{"compound": "IrPtNi2Al4", "space_group": "I4mm", "method": "MACE-MPA-0 (machine-learned potential)", "bulk modulus [GPa]": 189}
{"compound": "ScRh2Pt", "space_group": "P4/mmm", "method": "PBEsol", "bulk modulus [GPa]": 219}
{"compound": "BeHg4Se5", "space_group": "I-4", "method": "PET-OMat-S (machine-learned potential)", "bulk modulus [GPa]": 46}
{"compound": "Ti4Co5Cu", "space_group": "P4/mmm", "method": "PET-OMat-S (machine-learned potential)", "bulk modulus [GPa]": 157}
{"compound": "Ag7In6", "space_group": "R-3m", "method": "PBEsol", "bulk modulus [GPa]": 78}
{"compound": "Mg2RuIn", "space_group": "P63/mmc", "method": "MACE-MPA-0 (machine-learned potential)", "bulk modulus [GPa]": 71}
{"compound": "HfNbMn2", "space_group": "P4/mmm", "method": "MACE-MPA-0 (machine-learned potential)", "bulk modulus [GPa]": 192}
{"compound": "MgScCu2", "space_group": "Fm-3m", "method": "PET-OMat-S (machine-learned potential)", "bulk modulus [GPa]": 79}